First-principles data

crystal & system & functional & remark & result \\
\hline
a-InGaZnO₄ & Zn atom (neighbours O at 1.93, 1.99, 2.02 and 2.04 Å; H at 1.67 Å; nearest metal In at 2.95 Å; 1.67 Å from the defect) at interstitial H (charge 0; as H on metal; nearest metals Zn at 1.7 Å, In at 1.9 Å, Ga at 2.8 Å, Zn at 2.8 Å and In at 2.9 Å) & LAK on r2SCAN geometries & a learned potential made the glass; the structure isn't a minimum in HSE06; this form is never the stable one in HSE06 & integrated s spin density within the atom's PAW sphere -0.008 electrons; p-orbital spin population in the atom's PAW sphere -0.012 electrons; l = 2 spin population in the atom's PAW augmentation sphere 0.101 electrons \\
unimolecular gas-phase decomposition of In(O₂CH)₂ to In(O₂CH) + O₂CH & - & B2GP-PLYP-D3(BJ)//ωB97X-D3(BJ) & not checked against measurements & bond strength (BDE, 0 K) 2.25 eV \\
H₂ molecule at an interstitial site in amorphous InGaZnO with an In:Ga:Zn ratio of 1:3:2 & - & HSE06 (relaxed in HSE06) & a learned potential made the glass; not checked against measurements & scatter (one standard deviation) among sites beside voids of the lowest single-step reaction barrier from H₂ to one H on a metal atom and an OH group in charge state 0 0.16 eV; scatter (one standard deviation) among sites beside voids of the barrier for the easiest single jump of H₂ to another position in charge state 0 0.28 eV \\
substitutional Ag at a lattice site 2.3 Å below the stepped Ru(101̄5) surface & - & RPBE on rescaled rev-vdW-DF2 geometries & the same calculation in rev-vdW-DF2 missed its lab check on pure metals & E_sub (Ag replacing Ru, solid Ag and Ru as references) 1.92 eV; segregation energy E_seg with respect to the same type of site at a depth of 3.9 Å (negative if this site is favoured) 0.18 eV \\